First-principles data

R8 germanium(10-10) (#148), H-passivated thin film, t = 9.4 Å by r²SCAN → ionization energy 4.6 eV
In2PAs (#8) by PBE → lattice constant a 22.31 Å, lattice constant b 4.294 Å, lattice constant c 7.442 Å, β of the conventional cell 109.5 °
silver, substitutional nickel atom, substitution level 1/27 by r²SCAN (remark: doubtful) → density of states within about 0.4 eV of the Fermi level 0.283 states/eV per atom
alpha-quartz silica(0001) (#154), 5.5 Å thick by TPSS → calculated band gap 3.8 eV; vs experimental value: bulk SiO2 (quartz, P3121): band gap 9.0 eV (approximate)
hafnium titanium silicide HfTiSi4 (#38), (010)-oriented surface, 5.4 Å thick by r²SCAN → work function 4.6 eV
Ga (Cmce), (010) surface, 15.6 Å film by PBE → work function 4.5 eV; vs experimental value: Ga (orthorhombic, Cmce): work function 4.2 eV
Lu2GeSiO7 (#8) by MACE-MPA-0 (machine-learned potential) → bulk modulus 148 GPa
rock-salt europium monoxide, neutral interstitial hydrogen atom, calculated in a cell of 32 atoms by r²SCAN → net spin moment of the cell 110.6 μB, largest spin moment on one atom 6.552 μB
2H-barium manganite (#194) by LAK (remark: doubtful: it includes the strain energy of another functional's geometry) → formation energy -2.6 eV per atom
CuAgGeSe3 (#8) by MACE-MPA-0 (machine-learned potential) → lowest optical phonon at the zone centre (negative if imaginary) 40.16 cm⁻¹
indium gallium nitride InGaN2 (#156), (11-20)-oriented surface, 5.0 Å thick by PBE+D3(BJ) (remark: doubtful: it includes the strain energy of another functional's geometry) → surface energy 1.7 J/m²
ScInGa2O6 (R3) by PBEsol → formation energy -2.2 eV per atom